{"formula": "CH3N(CH3)NH on Pt(111)", "xc": "r2SCAN+rVV10//rev-vdW-DF2", "remark": "the same calculation in rev-vdW-DF2 missed its lab check", "formation energy taking CH4(g), NH3(g) and H2(g) as reference states [eV]": 2.09}
{"formula": "bulk crystalline CuCl2", "sg": "C2/m", "case": "etch reaction CuCl2(s) + 2 H2O(g) → Cu(OH)2(g) + 2 HCl(g)", "xc": "RPBE//r2SCAN+rVV10", "remark": "only r2SCAN+rVV10 has a lab check's verdict; a structure isn't fully relaxed", "overall energy of reaction per atom etched [eV]": 2.02}
{"formula": "baddeleyite-type hafnium oxide", "case": "In–Cu complex (In_{Hf}–Cu_{i}), charge -1, spin 1/2, about C1 symmetry, nucleus: O with 4 Hf at 2.09 to 2.30 Å and 1 Cu at 2.27 Å, 2.27 Å from the atom with the most spin", "xc": "r2SCAN on HSE06 geometries", "remark": "this charge is never the stable one", "nuclear quadrupole coupling constant of ¹⁷O [MHz]": 1.11, "spin-up minus spin-down electron count in the atom's Voronoi cell [electrons]": 0.073}
{"formula": "unsupported 6-cation-layer ZrO2 (010) slab cleaved from the antipolar Pbca phase", "case": "indexing cell 10.1 Å × 5.3 Å × 5.1 Å, HF uptake of 2 per 51 Å² per side", "xc": "r2SCAN+rVV10", "remark": "not checked against measurements", "surface stress component parallel to the 5.08 Å lattice vector (positive = tensile) [N/m]": -0.14, "in-plane surface stress normal to the 5.08 Å lattice vector (positive = tensile) [N/m]": -0.50, "magnitude of the surface stress f_xy (x along the 5.08 Å cell edge) [N/m]": 0.00}
{"formula": "MoBr4 on CO-precovered Mo(110) (10.7 CO/nm²)", "case": "1.12 nm² of surface per periodic cell", "xc": "r2SCAN+rVV10//rev-vdW-DF2", "remark": "a rough estimate, and no saddle; the path's top lies elsewhere", "energy barrier for the molecule to penetrate the adlayer, relative to the gas phase [eV]": 0.68}
{"formula": "the gas-phase protolysis W(CH3)6 + HBr → W(CH3)5Br + CH4", "xc": "ωB97X-D3(BJ)", "entropy of activation at 298 K and 1 bar (singlet pathway, from separated reactants) [J/(mol K)]": -167.7, "ΔZPE‡ (singlet, relative to separated reactants) [kJ mol⁻¹]": 9.9}
{"formula": "wurtzite AlN with Ca on 6.25% of the cation sites and compensating vacancies on 2.08% of the N sites", "case": "stress-free, one quasi-random Al45Ca3N47 cell, uniform polarization reversal through the layered hexagonal structure", "xc": "DFT (PBEsol)", "remark": "the same calculation in r2SCAN+rVV10 missed its lab check; real films switch at far lower fields", "theoretical intrinsic coercivity from the steepest slope of the polarization-reversal path, forward [MV/cm]": 24.0, "intrinsic coercive field for backward switching, from the steepest slope of the energy path [MV/cm]": 24.5}
{"formula": "wurtzite ZnO", "sg": "P63mc", "case": "Cu on Zn's site next to S on O's site, charge +2, C1 symmetry, local vibrational mode: the highest of 3 found about its light atoms, mainly a stretch of O-S", "xc": "DFT (r2SCAN)", "remark": "its lab check passed, but had no case like this", "harmonic frequency shift Δω for ³⁴S relative to ³²S at the defect's sulfur site [cm^-1]": -6.2, "¹⁶O → ¹⁸O isotope shift of the harmonic frequency for an O atom 1.66 Å from the defect S atom [cm^-1]": -26.7}